Crystal  Space group  System  Method  Nearest-neighbor In-O distance (charge state +1) [Å]  In off-site displacement, q = +1 [Å]  Nearest-neighbor In-O distance (charge state 0) [Å]  In off-site displacement, q = 0 [Å]
rhombohedral LaAlO3  R-3c  In on Al's site  DD-RSH-CAM  2.05  0.04  2.06  0.00